Au2SnGeBr6 (R-3)
functional: r²SCAN
remark: doubtful: the cell's symmetry or starting geometry may have kept it from a lower structure
theoretical min. direct gap: 1.486 eV

PdS2Cl6 (P-1), at 4 GPa
functional: HSE06+D3
cell volume per atom: 21.7 Å³/atom